Computed values

Task: estimate the r²SCAN result for KPd$_{2}$O$_{3}$ (#166) (evaluated at temperature T = 300 K).
Answer: third-order force as a percentage of the second-order force for classical thermal displacements 16, percentage contribution of four-phonon processes to the scattering of heat-carrying phonons 10 and off-diagonal contribution to lattice thermal conductivity in percent 2

Q: What does r²SCAN+rVV10 give for GeAsSe (C2/m) (at 300 K)?
A: The third-order force as a percentage of the second-order force for classical thermal displacements is 16, the percentage contribution of four-phonon processes to the scattering of heat-carrying phonons is 15 and the off-diagonal contribution to lattice thermal conductivity in percent is 1.